Computed values

With r2SCAN meta-GGA, we obtain for bazirite (BaZrSi3O9) a volumetric mass density of 3.78 g/cm^3, a formation energy with respect to competing phases of -10 meV/atom and a cohesive energy of 6.65 eV per atom. When BaZrSi3O9 (P-6c2) is measured, the density is 3.85 g/cm³ (benitoite structure, X-ray density, X-ray powder diffraction).
Calculations on Zr2Ta2C3 [C2/m] with r2SCAN meta-GGA yield a volumetric mass density of 10.09 g/cm^3, a formation energy with respect to competing phases of 7 meV/atom and a density of states at the Fermi level of 0.29 per eV per atom.